FeBe4B (R3m) by LDA => bulk modulus B 203 GPa
ordered Ba2AuAs0.25P0.75 (Pm-3m), temperature: 600, bands: hse06, carriers: holes, doping: 19 by AMSET without the carriers' screening of phonons (r2SCAN's bands fitted to HSE06's, with spin-orbit coupling) => hole mobility at 600 K (AMSET) 42 cm² V⁻¹ s⁻¹, AMSET-calculated p-type mobility at 600 K along the axis with the second-highest mobility 42 cm² V⁻¹ s⁻¹, POP share of the total hole scattering rate at 600 K (pure crystal) 93 %, hole POP scattering rate at 600 K (undoped crystal) 95.6 per ps, hole drift mobility μ computed using AMSET at a carrier density of 10¹⁹ cm⁻³ and 600 K 39 cm² V⁻¹ s⁻¹, hole conductivity σ_p from AMSET (10¹⁹ holes/cm³, 600 K) 63 S/cm
Cu2PdO3 (Cccm) by r2SCAN+U => magnetic moment 0.0 μB per atom
Mo8BS16Br3 (R32) by r2SCAN+rVV10 => bulk modulus B 43 GPa
(111)-oriented CoZnIn2 surface (P4_2/mnm), spin polarisation off by r²SCAN => surface formation energy 1.1 J m-2
VW6O12 (P1) by HSE06 => theoretical minimum direct energy gap 1.46 eV, theoretical fundamental gap including spin–orbit effects 1.35 eV
CaWN2 (P6_3/mmc) by HSE06 => theoretical minimum direct energy gap 1.68 eV
Na2Ga2SiP4 (P-421m) by G0W0 with spin-orbit coupling => theoretical band gap E_g 1.2 eV
rhombohedral Lu6MoO12 (R-3) by r²SCAN => E_f -3.5 eV per atom
Mg4RhPd (P4/nbm) by r²SCAN => ρ(300 K) for 8 nm × 8 nm wire (r2SCAN, SOC-corrected where applicable) 21.8 micro-ohm cm, Drude relaxation time at 300 K 23.0 fs, ρ_ph(77 K) from Ziman's formula (r2SCAN, with any SOC correction) 0.88 micro-ohm cm, ħω_p (r²SCAN) 5.95 eV, r2SCAN phonon-limited temperature coefficient of resistivity α at 300 K with any correction for spin-orbit coupling 0.368 % per K, resistivity anisotropy ρ_max/ρ_min (r2SCAN, with any spin-orbit correction) 2.11
PrOs4B4 (P42/n) by r²SCAN => calculated density 13.59 g/cc, signed distance to the hull of all other phases (positive above) -34 meV per atom, D(E_F) 0.70 per eV per atom
ThHf3Zr4O16 (I-4m2) by HSE06 => calculated density 8.28 g/cc, signed distance to the hull of all other phases (positive above) 64 meV per atom